When Pd3Bi2Se2 (C2/m) (+0.75% uniaxial strain along [001]) is calculated with GGA-PBEsol, the density of states within about 0.4 eV of the Fermi level is 0.342 states/eV per atom, the energy relative to the unstrained cell is 0.124 meV/atom and the uniaxial stress, positive in tension is 0.327 GPa.

We ran SCAN+rVV10 on MnS<sub>4</sub>Zr<sub>2</sub> (Fd-3m) (ferromagnetic (001) sheets with alternating magnetization) and found that its density of states within about 0.4 eV of the Fermi level is 0.468 states/eV per atom and its largest spin moment on one atom is 4.072 μB.

When LaNi2C4 (I41/amd) (on the lattice of LaNi2O4) is calculated with GGA-PBEsol, the density of states within about 0.4 eV of the Fermi level is 0.258 states/eV per atom.

We ran BEEF-vdW on spinel MgO<sub>4</sub>Ti<sub>2</sub> and found that its density of states within about 0.4 eV of the Fermi level is 0.626 states/eV per atom.

We ran LDA on W4NiGaS8 (F-43m) (remark: doubtful: the average over energy may be far from the value at the Fermi level itself, and can even change the other way) and found that its density of states within about 0.4 eV of the Fermi level is 0.435 states/eV per atom.

We ran GGA-PBEsol on Ca<sub>3</sub>O<sub>3</sub>Ta<sub>2</sub>Te<sub>4</sub> (P6<sub>3</sub>) (remark: doubtful: the average over energy may be far from the value at the Fermi level itself, and can even change the other way) and found that its density of states within about 0.4 eV of the Fermi level is 0.320 states/eV per atom.

We ran r²SCAN on Ru<sub>13</sub>Sn<sub>3</sub> (Pm-3m) (in the unit cell of Fe<sub>13</sub>Sn<sub>3</sub>) and found that its density of states within about 0.4 eV of the Fermi level is 0.927 states/eV per atom, its spin polarisation near the Fermi level is 5.19 % and its largest spin moment on one atom is 1.896 μB.

When Mo<sub>3</sub>SSe<sub>7</sub>Sn (Pm) is calculated with LDA, the density of states within about 0.4 eV of the Fermi level is 0.261 states/eV per atom.